{"compound": "thermal ALD of ScSi on Sc/Si-terminated ScSi(010) (axes c < a < b) from Sc(N(CH3)2)3, then Si2Cl6, then H2", "system": "doses: 10 Pa for 2 s then 100 Pa for 10 s then 100 Pa for 10 s, with 5 s purges", "method": "a mean-field microkinetic model on r²SCAN+rVV10//rev-vdW-DF2 (worse than guessing on published processes)", "remark": "this model missed its lab check; the model has no silicide that is richer in Si; growth from the precursor alone may be false; the model has no sink for the precursor's carbon, so any that stays limits growth; some by-products' volatility is assumed; no growth of ScSi, with solid SiC favoured; that may be false, as this functional puts deposition too far uphill", "net number of Sc atoms deposited per unit area per cycle at 100 °C [atoms/nm²]": 0.00, "net number of Sc atoms deposited per unit area per cycle at 200 °C [atoms/nm²]": 0.00, "net number of Sc atoms deposited per unit area per cycle at 300 °C [atoms/nm²]": 0.00}